Calculated properties

[DFT (r2SCAN)] (010) RhSnTe surface (P2_1/c), 9.9 Å slab: mean distance to the nearest neighbour = 2.581 Å, distance between the film's outermost nuclei = 8.732 Å, shortest distance between two atoms = 2.505 Å
[DFT (PBEsol)] TaAu2Cu, (110) film, about 8 Å thick, with Pd for the outermost Au: mean distance to the nearest neighbour = 2.619 Å, height between the outermost atoms = 6.106 Å, distance from a replaced site to the nearest atom of the rest of the film = 2.557 Å
[DFT (r2SCAN)] (10-11) O6Os2Sr surface (P-31m), 6.8 Å slab: mean distance to the nearest neighbour = 1.917 Å, distance between the film's outermost nuclei = 5.441 Å, shortest distance between two atoms = 1.769 Å
[DFT (PBEsol)] (110) CoCuPt surface (I4mm), 11.3 Å slab: mean distance to the nearest neighbour = 2.470 Å, distance between the film's outermost nuclei = 9.469 Å, shortest distance between two atoms = 2.399 Å
[HSE06+D3] PdS4Sn (P2/m), 2D sheet, 2L: mean distance to the nearest neighbour = 2.409 Å, height between the outermost atoms = 8.511 Å, mean spacing of the layers = 5.717 Å
[DFT (r2SCAN)] (110) MoPt5V4 surface (P4/mmm), 3.8 Å slab: mean distance to the nearest neighbour = 2.510 Å, distance between the film's outermost nuclei = 1.842 Å, shortest distance between two atoms = 2.440 Å
[DFT (r2SCAN)] (10-10) Mg2NiSi surface (P6_3/mmc), 10.6 Å slab: mean distance to the nearest neighbour = 2.472 Å, distance between the film's outermost nuclei = 9.332 Å, shortest distance between two atoms = 2.199 Å
[DFT (r2SCAN)] (110) AuMg2Rh surface (Fm-3m), 4.5 Å slab: mean distance to the nearest neighbour = 2.698 Å, distance between the film's outermost nuclei = 2.652 Å, shortest distance between two atoms = 2.674 Å